Computed values

Formula; Symmetry; Case; Theory; Remark; Defect formation energy [eV]
InGa3Al2Sb6; C2; neutral point defect V_Ga (site 2 of 3), supercell size: 36 atoms, reference: pure elements; r²SCAN; -; 2.60
Ba8Bi5Se; I-4; neutral point defect V_Bi (site 2 of 2), supercell size: 28 atoms, reference: pure elements; N12; doubtful: it includes the strain energy of another functional's geometry; 1.30